First-principles data

Calculations on Y2IrSi (space group Amm2, #38) (-1% uniaxial strain along [001]) with r2SCAN meta-GGA yield a D(E) averaged from about 0.2 eV below to about 0.2 eV above EF of 0.633 states/eV per atom, an average electron speed at the Fermi level of 3.404 10⁵ m/s, an elastic strain energy of 0.567 meV/atom and a σ_uniaxial (tensile > 0) of -0.673 GPa.
Calculations on LaRh2Zn3 (space group P6/mmm) (+1% uniaxial strain along [1-100]) with HISS yield a D(E) averaged from about 0.2 eV below to about 0.2 eV above EF of 0.478 states/eV per atom, an elastic strain energy of 0.330 meV/atom and a σ_uniaxial (tensile > 0) of 0.691 GPa.
With WC, we obtain for SnPtS4 (space group P2/m, #10) a D(E) averaged from about 0.2 eV below to about 0.2 eV above EF of 0.121 states/eV per atom.
Calculations on Sc2Hf3N4 (space group P-3m1) with BEEF-vdW yield a D(E) averaged from about 0.2 eV below to about 0.2 eV above EF of 0.306 states/eV per atom.